First-principles data

[DFT-LDA] scandium tantalum lead germanide ScTaPb2Ge2 (C2) (remark: doubtful: it includes the strain energy of another functional's geometry): E_form = -0.06 eV per atom
[rev-vdW-DF2] tungsten sulfide WS2 (P63/mmc) (remark: doubtful: it includes the strain energy of another functional's geometry): E_form = -1.01 eV per atom [expt.: formation enthalpy = -259.4 kJ/mol (hexagonal, 298 K)]
[PET-OMAD-S (machine-learned potential)] tungsten tin telluride WSnTe4 (Imma): E_form = 0.03 eV per atom
[PBE+D3(BJ)] α-ZrNBr, atomically thin sheet, 1 layer thick: E_form = -1.75 eV per atom
[DFT (PBE)] Sr2TiNbO6 (P4/mmm): E_form = -3.01 eV per atom
[DFT (PBEsol)] Ta3Nb3As5P (Cm): E_form = -0.73 eV per atom
[PET-OMat-S (machine-learned potential)] Ti3WCN (Imm2): E_form = -0.83 eV per atom
[DFT (PBE)] In2Al2P3As (Pmm2): E_form = -0.40 eV per atom
[WC] CuPt-ordered InGaSb2 (R3m) (remark: doubtful: it includes the strain energy of another functional's geometry): E_form = -0.07 eV per atom
[PBE+D3(BJ)] GaTeCl (Pnnm), atomically thin sheet, 1 layer thick: E_form = -0.67 eV per atom
[DFT-LDA] Sn3PbGe2Si2 (Fmm2): E_form = 0.17 eV per atom
[PET-MAD-S 1.6 (machine-learned potential)] PbSnNF (Pmm2) (remark: doubtful: it includes the strain energy of another functional's geometry): E_form = -0.67 eV per atom